Calculated properties

| Formula | System | Method | Remark | Result |
|---|---|---|---|---|
| complex formation in water (C2H4NO2⁻ + [Ru(H2O)6]³⁺ ⇌ [Ru(C2H4NO2)(H2O)4]²⁺ + 2 H2O) | ligand, in any protonation state: glycinate | r2SCAN-D4/SMD//B3LYP-D4 with no outer waters | the same calculation in ωB97M-V/SMD missed its lab check; the method's mean absolute error on like measurements is 8.8 log units | log10 of the binding constant at 25 °C 30.2 |
| gaseous ZrH2 | name: zirconium dihydride | ωB97M-V//ωB97X-D3(BJ) | not checked against measurements | vertical ionization energy 6.93 eV; adiabatic ionization energy 6.87 eV; vertical electron affinity 0.60 eV; adiabatic electron affinity 0.70 eV; anion vertical detachment energy 0.74 eV |
| surface decomposition of SiCl3* to SiCl2* + Cl* on the Si termination of Mo5Si3(110) | - | RPBE//rev-vdW-DF2 | - | activation barrier from the adsorbed reactant 0.19 eV |
| amorphous InGaZnO_x (In/Ga/Zn molar ratio 1/3/2) | Ga atom (bonded to 4 O; 3.48 Å from the defect) at interstitial H (charge -1; as H on metal; nearest metals In at 1.8 Å, Zn at 2.0 Å, In at 2.8 Å, Ga at 2.9 Å and Zn at 3.2 Å) | DFT (r2SCAN) | such values missed their lab check; a learned potential made the glass; usually not the lowest form at this charge | quadrupole coupling C_Q of ⁷¹Ga -10.4 MHz; field-gradient asymmetry η 0.71 |
| fluorinated monoclinic ZrO2(-111), with 18.0 F per nm² | reaction Zr* + 4 F* + 4 C2H6(g) → Zr vacancy + Zr(C2H5)4(g) + 4 HF(g) at a top Zr atom (originally bonded to already come out onto the surface, 6.4 Å from its site, and has 6 F), in a rebuilt form of the surface, 1.33 nm² cell | ωB97M-V//r2SCAN+rVV10 | r2SCAN+rVV10 missed its lab check on which materials etch; the surface has many rebuilt forms, and lower ones may exist; the surface is metastable, as it has a lower form | overall reaction energy per atom removed 12.72 eV |
| a-Al2O3 with a surface OH coverage of 7.2 per nm² | H2 adsorbed on a full inhibitor layer of benzotriazole (bound by benzotriazole + OH* → C6H4N3* + H2O; 3.6 per nm²), slab cell with a surface area of 1.11 nm² | r2SCAN+rVV10 | includes a surface proton's move; one patch of a glass that a learned potential made; the slab has a lower form | shortest distance from the molecule's H to the surface's O 2.58 Å; net Bader charge of the adsorbed molecule 0.00 e |
| atomic O adsorbed on GaAs(100)-(2×2), ending in As-S pairs | coverage 0.78 per nm² | r2SCAN+rVV10 | a bond of the surface opens | shortest bond from adsorbate O to surface Ga 1.83 Å; shortest bond from adsorbate O to surface As 1.74 Å |
| [AlF2(H2O)4]+ in water | octahedral coordination, spin singlet | ωB97M-V/SMD//B3LYP-D4 with no outer waters | - | HOMO energy -12.440 eV; LUMO energy (may be a diffuse state) 0.395 eV; continuum solvation energy -337.4 kJ/mol; dipole moment (about the center of mass) 2.98 D |
| reaction [Hf(OH)4(H2O)2] + HSO4⁻ + H⁺ ⇌ [Hf(SO4)(OH)2(H2O)3] + H2O in aqueous solution | ligand, in any protonation state: sulfate | ωB97M-V/SMD//B3LYP-D4 with no outer waters and a literature proton hydration energy | not checked against measurements, and ωB97M-V/SMD's mean absolute error on binding constants is 8.1 log units | log10 of the equilibrium constant at 25 °C 9.2; standard Gibbs energy of reaction at 25 °C -52.7 kJ/mol |
| gallium vacancy in the vicinity of the interface between a pseudomorphic Al0.5Ga0.5N layer and GaN(0001) | 6.0-Å depth in Al0.5Ga0.5N relative to interface 2, where Al0.5Ga0.5N meets the (000-1) N-face of GaN, 4 bonds to N | DFT (r2SCAN) | one site in one model; one charge is only metastable; the defect moves or rebonds away from this site; the same calculation in HSE06 missed its lab check | transition level above valence band of GaN (+3/0) -0.27 eV |
| gaseous CF2ICFI | - | ωB97M-V//ωB97X-D3(BJ) | not checked against measurements | adiabatic electron affinity (the anion is in loosely held pieces) 3.29 eV |
| organosilicate glass (SiCOH) with one methyl group to three Si (modelled as Si30C10O55H30) | reaction Si-CH3 + NH3 → Si-NH2 + CH4 of one molecule with one Si-CH3 bond, at one 1.83 Å bond picked for a low product, with the attacked Si bonded to 3 O and 1 C, and the leaving C to 3 H and 1 Si at angles of 109°, 112° and 113° to the bond | transition-state theory on r2SCAN+rVV10 | not checked against measurements; the glass is a bond-switching model; no tunnelling or back reaction | log10 of the prefactor in s⁻¹ (including the zero-point term, 25 °C) 16.4; log10 of the rate constant in s⁻¹ (once the molecule is beside the bond, 400 °C) -0.4; log10 of the rate per bond in s⁻¹ (in equilibrium with the gas at 1 bar, 400 °C) -9.2; log10 of the prefactor in s⁻¹ (including the zero-point term, 400 °C) 14.7; log10 of the rate constant in s⁻¹ (once the molecule is beside the bond, 900 °C) 5.6; log10 of the rate per bond in s⁻¹ (in equilibrium with the gas at 1 bar, 900 °C) -2.8 |